Task: estimate the hybrid DFT (HSE06) result for MgK4Te3O12 in Im-3m.
Answer: calculated E_g 1.75 eV

Task: estimate the DFT (r2SCAN) result for lutetium niobate in I41/amd.
Answer: volume per atom 14.0 Å3/atom

Q: What does AFQMC on cohesion (against r2SCAN) give for barium aluminate in Ama2?
A: The ΔE_coh (AFQMC − DFT) is -0.05 eV atom⁻¹.

Q: What does DFT (r2SCAN) give for CoCuK2O4 in I-4?
A: The crystal density is 3.79 g cm⁻³, the signed distance to the hull of all other phases (positive above) is 53 meV per atom and the crystal binding energy relative to isolated atoms is 3.99 eV atom⁻¹.

Q: What does DFT (r2SCAN) give for RhTiGe in Pnma?
A: The shear modulus μ is 76 GPa and the Young's modulus is 200 GPa.

Task: estimate the DFT (r2SCAN) result for BeBaSi in P63/mmc.
Answer: enthalpy of formation -0.23 eV atom⁻¹

Task: estimate the r2SCAN+rVV10 result for Tl2SnF6 in P-3m1.
Answer: net spin moment 0.00 μ_B/atom

Task: estimate the PBEsol+U+V result for FeRbF3 in P4/mmm (element: Fe).
Answer: average linear-response Hubbard U 6.82 eV, linear-response inter-site V averaged over the ligands 1.32 eV and d character of the VBM (PBEsol+U+V) 79 %

Q: What does DFT (r2SCAN) give for Mo3ZnS4 in P1?
A: The net spin moment is 0.00 μ_B/atom.

Q: What does DFT (r2SCAN) give for RhNdSb in P-62m?
A: The volume per atom is 22.3 Å3/atom.

Task: estimate the DFT-PBE result for Th3P4-type titanium(IV) nitride in I-43d.
Answer: crystal density 5.16 g cm⁻³, signed distance to the hull of all other phases (positive above) 241 meV per atom and crystal binding energy relative to isolated atoms 6.51 eV atom⁻¹

Q: What does r2SCAN+U give for FeTiGeO5 in Cc?
A: The volume per atom is 12.2 Å3/atom.